First-principles data

[r²SCAN] hexagonal Ti₃SiC₂ (titanium silicon carbide) (P6₃/mmc), vacancy-assisted Y migration, Si-site substitutional–vacancy pair, vacancy also on the Si site: Bader charge of Y (in the lowest state) = 0.75 e, magnetic moment of Y (in the lowest state) = 0 μB, relaxation volume (in the lowest state) = 10.1 Å³, shortest Y-Ti distance (in the lowest state) = 2.79 Å, shortest Y-Si distance (in the lowest state) = 3.04 Å
[r²SCAN] cubic NiSi₂ (nickel disilicide) (Fm3̄m), Y_Si center: Bader charge of Y = 1.52 e, magnetic moment of Y = 0 μB, relaxation volume = 16.9 Å³, shortest Y-Ni distance = 2.53 Å, shortest Y-Si distance = 2.79 Å
[r²SCAN] single interstitial Y atom in a-W₃₆Si₁₄N₅₀, largest-void insertion with ionic relaxation, mean of the per-site values (remark: a learned potential made the glass): Bader charge of Y (at rest) = 2.03 e, Bader volume of Y (at rest) = 13.3 Å³, magnetic moment of Y (at rest) = 0 μB, distance from Y to its nearest atom (at rest) = 2.24 Å